Computed values

Ni3CoTe8 [C2/m]
functional: r2SCAN+rVV10
absorption of a small sphere in water (400 to 700 nm): 19 μm²/μm³
absorption of a small sphere in water (700 to 1350 nm): 4.5 μm²/μm³

ScMgPd2Al2 [P-3m1]
functional: r²SCAN
absorption of a small sphere in water (400 to 700 nm): 23 μm²/μm³
absorption of a small sphere in water (700 to 1350 nm): 5.4 μm²/μm³